compound  space group  case  functional  result
C6H4Cl2MnN2  P21/c, No. 14  -  r2SCAN+rVV10  average phonon frequency of the Mn atoms 155 cm^-1; average phonon frequency of the C atoms 844 cm^-1; average phonon frequency of the N atoms 609 cm^-1; average phonon frequency of the H atoms 1673 cm^-1; average phonon frequency of the Cl atoms 164 cm^-1
AgCuS  Pnma  -  r2SCAN  largest electro-optic tensor element rij 0.00 pm/V; maximum electro-optic figure of merit n³r 0.00 pm/V; highest n³r normalized by the relative permittivity in the field direction 0.00 pm/V
ordered Ba0.75Ca0.25Se  Cmmm, No. 65  600 K  r2SCAN+rVV10  κph ∥ a 1.7 W/mK; κL,b 1.6 W/mK; κph ∥ c 1.8 W/mK
ordered MgTe0.8Se0.2  P3m1, No. 156  -  r2SCAN+rVV10  average on-site harmonic force constant for magnesium 83 N/m; average on-site harmonic force constant for tellurium 97 N/m; average on-site harmonic force constant for selenium 89 N/m
chalcopyrite MgGeP2  -  holes  r2SCAN + SOC  Seebeck coefficient α for a doping density of 1e+18/cm³ at room temperature 423 μV K⁻¹; Seebeck coefficient α for a doping density of 1e+19/cm³ at room temperature 245 μV K⁻¹; Seebeck coefficient α for a doping density of 1e+20/cm³ at room temperature 138 μV K⁻¹; Seebeck coefficient α for a doping density of 1e+21/cm³ at room temperature 63 μV K⁻¹
Mn3OF5  C2/m, No. 12  300 K  r2SCAN+U  a-axis κph within one 100 nm crystallite 4.3 W/mK; κL along b in a single 100 nm grain 3.6 W/mK; κL ∥ c (within one 100 nm grain) 3.6 W/mK
Ba3Zr2TiO9  P-3m1, No. 164  electrons in the conduction band  HSE06 + SOC  largest ratio of power factor to scattering time at room temperature 19 ×10¹⁰ W/(m K² s); largest ratio of power factor to scattering time at 600 K 56 ×10¹⁰ W/(m K² s); largest ratio of power factor to scattering time at 900 K 86 ×10¹⁰ W/(m K² s)
Sn(BF4)2  C2/m, No. 12  electrons in the conduction band  r2SCAN + SOC  Seebeck coefficient α for a doping density of 1e+18/cm³ at 900 K -685 μV K⁻¹; Seebeck coefficient α for a doping density of 1e+19/cm³ at 900 K -487 μV K⁻¹; Seebeck coefficient α for a doping density of 1e+20/cm³ at 900 K -291 μV K⁻¹; Seebeck coefficient α for a doping density of 1e+21/cm³ at 900 K -116 μV K⁻¹